Computed values

r2SCAN meta-GGA gives the (0001) face of MgNb₂O₆ (magnesium niobium oxide) in P-31m a surface energy σ of 0.60 J m⁻².
r2SCAN meta-GGA predicts that the (501) surface of NaTl3Ag2Mg2Hg2S10 in C222 has a surface energy σ of 0.40 J m⁻².
r2SCAN meta-GGA predicts that the (013) surface of FeIrSi in Pnma has a surface energy σ of 2.15 J m⁻².
r²SCAN+rVV10 gives the (001) CdCu₂GeSe₃Te surface in Cm a surface energy σ of 0.44 J m⁻².
r2SCAN meta-GGA predicts that the (0001) face of Ni₂Te (nickel telluride) in R3m (NM calculation) has a surface energy σ of 0.10 J m⁻².
r2SCAN meta-GGA predicts that the (100) face of CaCoSi₂ (calcium cobalt silicide) in Cmcm (NM calculation) has a surface energy σ of 1.32 J m⁻².
r2SCAN meta-GGA predicts that the (100) La₃NP₂ surface in Pnma has a surface energy σ of 0.83 J m⁻².
r2SCAN meta-GGA predicts that the (110) face of NaCu₃Hf₂O₆ (sodium copper hafnium oxide) in C2/m has a surface energy σ of 0.88 J m⁻².
r2SCAN meta-GGA gives the (0001) ordered GaTe₀.₅Se₀.₅ surface in R3m a surface energy σ of 0.03 J m⁻².
r2SCAN meta-GGA predicts that the (110) face of Li-Mg-Cu-Al compound LiMgCuAl in F-43m has a surface energy σ of 1.05 J m⁻².
r²SCAN+rVV10 gives the (213) Al₂CuN₄P surface in I-42m (remark: may be polar) a surface energy σ of 2.75 J m⁻².
r²SCAN+rVV10 gives the (13-41) LiMg₄SbTe₃ surface in R3m (remark: may be polar) a surface energy σ of 0.58 J m⁻².
r2SCAN meta-GGA predicts that the (20-23) face of VN (vanadium nitride) in P6₃/mmc has a surface energy σ of 2.58 J m⁻².
r2SCAN meta-GGA gives the (0001) face of Pd₂W₂Mo₃N₃ (palladium tungsten molybdenum nitride) in P3m1 a surface energy σ of 1.58 J m⁻².
r2SCAN meta-GGA predicts that the (10-1) F₃H₂NZn₂ surface in C2 has a surface energy σ of 0.37 J m⁻².
r2SCAN meta-GGA predicts that the (210) face of TiW₂O₆ (titanium tungsten oxide) in Pbcn has a surface energy σ of 1.18 J m⁻².
r2SCAN meta-GGA gives the (110) face of Hf₆Ge₁₁ (hafnium germanide) in P1 a surface energy σ of 1.33 J m⁻².
r²SCAN+rVV10 predicts that the (21-31) surface of Cd4TeS7 in R3 has a surface energy σ of 0.53 J m⁻².
r²SCAN+rVV10 gives the (11-23) surface of CdS in P63/mmc a surface energy σ of 0.85 J m⁻².
r2SCAN meta-GGA predicts that the (001) face of Zr-Sn compound ZrSn₂ in Fddd has a surface energy σ of 1.31 J m⁻².
r2SCAN meta-GGA gives the (001) CMoNZr₂ surface in P4/nmm a surface energy σ of 1.70 J m⁻².
vdW-DF-cx gives the (001) face of ThTe₃ (thorium telluride) in P2₁/m a surface energy σ of 0.17 J m⁻².
r²SCAN+rVV10 gives the (100) BCNdSe surface in Cmce a surface energy σ of 0.40 J m⁻².
r²SCAN+rVV10 gives the (001) surface of InGaS2 in C2/c a surface energy σ of 0.18 J m⁻².
r2SCAN meta-GGA gives the (101) surface of Ca5Mg4V6O24 in I4122 (remark: may be polar) a surface energy σ of 1.17 J m⁻².
r2SCAN meta-GGA gives the (100) surface of MnGaN2 in Pna21 a surface energy σ of 1.25 J m⁻².
r2SCAN meta-GGA gives the (110) surface of Zr5Cu16Zn3 in P-43m a surface energy σ of 1.74 J m⁻².
r²SCAN+rVV10 gives the (110) face of In₂S₃ (indium sulfide) in I4₁/amd a surface energy σ of 0.51 J m⁻².
r2SCAN meta-GGA predicts that the (10-2) face of CdAl₁₂Sn₅O₂₄ (cadmium aluminum tin oxide) in Pm has a surface energy σ of 1.02 J m⁻².
r2SCAN meta-GGA gives the (100) surface of Cu3P in I-43d a surface energy σ of 0.97 J m⁻².
r2SCAN meta-GGA predicts that the (210) face of Nb₃N (niobium nitride) in Pnma has a surface energy σ of 2.40 J m⁻².
r2SCAN meta-GGA predicts that the (10-12) surface of hexagonal Co2Ge in P63/mmc (remark: perhaps lowered by a distortion) has a surface energy σ of 1.34 J m⁻².